First-principles data

r2SCAN+SOC gives tetragonal Nb4RhTa3 in P4/mmm, tetragonal a density of states within about 0.2 eV of the Fermi level of 0.934 states/eV per atom.
DFT-PBEsol predicts that the (10-10) surface of GdCuIn in P-62m (6.4 Å film) has a density of states within about 0.2 eV of the Fermi level of 1.427 states/eV per atom, a spin polarisation near the Fermi level of -34.74 % and a largest spin moment on one atom of 7.030 μB.